Th2SeS5 (Pm), sheet, 2 layers / rVV10 (remark: doubtful) / electron affinity 4.88 eV
AlN(101̄0) slab, slab thickness = 16.2 Å / HSE06@PBE / electron affinity 2.54 eV [experiment: AlN (wurtzite, P63mc): electron affinity 1.9 eV (298 K)]
MoSSe (Pm), sheet, 2 layers / PBE0@PBE (remark: doubtful) / electron affinity 3.62 eV
Y₂ScInN₄(100) slab (#119), slab thickness = 4.8 Å / DFT-LDA / electron affinity 2.81 eV
HfSSe, S_{Se}[0] in a sheet, 36-atom host supercell / DFT-LDA / electron affinity 5.40 eV
GaP(110) slab, slab thickness = 7.8 Å / PBE0@PBE / electron affinity 3.54 eV [experiment: electron affinity 3.45 eV (single crystal, (110) face, cleaved surface, approximate preliminary value, photoemission)]
Si₂CGe(010) slab (#8), slab thickness = 3.4 Å / DFT-LDA / electron affinity 4.16 eV
zabuyelite (Li2CO3) (C2/c), (001) surface, 11.2 Å film / PBE0@PBE / electron affinity 0.35 eV
SrCd₂As₂(101̄1) slab (#164), slab thickness = 10.2 Å / HSE06@PBE / electron affinity 2.94 eV
ordered Ga₀.₅Al₀.₅P(112̄0) slab (#156), slab thickness = 5.7 Å / r2SCAN meta-GGA / electron affinity 4.46 eV
rutile GeO2 (P42/mnm), (100) surface, 8.8 Å film / TPSS / electron affinity 5.94 eV
WMoS3O, sheet / PBEsol+U (remark: doubtful) / electron affinity 4.37 eV
ilmenite CdTiO₃(101̄1) slab, slab thickness = 17.3 Å / GGA-PBEsol / electron affinity 3.45 eV
WMoSTe3 (Pmc21), sheet, 1 layer / rev-vdW-DF2 (remark: doubtful) / electron affinity 3.78 eV
ordered GaP₀.₅As₀.₅(112̄0) slab (#156), slab thickness = 7.9 Å / GGA-PBEsol / electron affinity 3.87 eV
Lu₂O₃(0001) slab (#164), slab thickness = 5.6 Å / HSE06@PBE / electron affinity 2.45 eV [experiment: Lu2O3 (Ia-3): electron affinity 2 eV]
ordered Ga₀.₅Al₀.₅N(112̄0) slab (#156), slab thickness = 9.4 Å / GGA-PBEsol / electron affinity 3.54 eV
ZnTiO₂Cl₂ (#25), isolated sheet, layer count 1 / LDA+U (remark: doubtful) / electron affinity 4.98 eV
CuPt-ordered Ga₀.₅Al₀.₅As(112̄0) slab (#160), slab thickness = 8.1 Å / r2SCAN meta-GGA / electron affinity 4.04 eV
ZrNCl (R-3m), sheet, 2 layers / r²SCAN+rVV10 / electron affinity 4.74 eV
KMgSb(101̄0) slab (#186), slab thickness = 4.2 Å / r2SCAN meta-GGA / electron affinity 2.33 eV
ordered Ge₀.₅Si₀.₅P (#8), isolated sheet, layer count 1 / PBE+D3 (remark: doubtful) / electron affinity 3.83 eV
KYS₂(112̄0) slab (#166), slab thickness = 4.0 Å / AM05 / electron affinity 1.92 eV
ZnWO₄ (#15), isolated sheet, 2L / r²SCAN0 / electron affinity 3.60 eV
CdZnSe2 (P3m1), (11-20) surface, 6.2 Å film / GGA-PBE / electron affinity 3.85 eV
stishovite (SiO₂), (001) surface plane, slab thickness = 5.4 Å / GGA-PBEsol / electron affinity 3.69 eV [experiment: SiO2 (amorphous): electron affinity 0.9 eV (298 K)]
rock-salt YN(001) slab (#225), slab thickness = 4.9 Å / HSE06@PBE / electron affinity 1.84 eV
AlAs(110) slab, slab thickness = 14.1 Å / RPBE / electron affinity 4.40 eV [experiment: AlAs (F-43m): electron affinity 3.5 eV (approximate value)]
HfGeO₄(001) slab (#88), slab thickness = 10.6 Å / PBE0@PBE / electron affinity 3.08 eV
Cd₂SiO₄(010) slab (#55), slab thickness = 14.6 Å / PBEsol+D3 / electron affinity 4.72 eV
GaAlNAs(112̄0) slab (#156), slab thickness = 9.0 Å / r2SCAN meta-GGA / electron affinity 4.61 eV
In₃Al₂GaP₃As₃(010) slab (#8), slab thickness = 18.4 Å / MS2 / electron affinity 4.11 eV